Computed values

According to GGA-PBEsol, the (110) facet of tetragonal SnGeTe<sub>2</sub> (P4/mmm, No. 123) (6.1 Å film) has a calculated band gap of 0.35 eV. At the r2SCAN0 level, As substituting for Se (site 1 of 4) in Ga2Se2S (P1) (25% As) (remark: doubtful) shows a net spin magnetization integrated over the cell of 0.036 Bohr magnetons and a maximum atom-resolved spin moment of 0.017 Bohr magnetons. At the r²SCAN level, B substituting for C (next to 1 Nb, 4 Ta and 1 Ti) in TiTa2NbC4 (Cmmm) (25% B) shows a mean density of states in a window of roughly ±0.4 eV centred on E<sub>F</sub> of 0.302 states/eV per atom. At the GGA-PBEsol level, the neutral vacancy in cubic ruthenium (Ru) (Fm-3m, No. 225) (27-atom cell) shows a mean radial displacement of the defect's first coordination shell (positive outward) of 0.027 Å and a largest host-atom relaxation distance of 0.027 Å.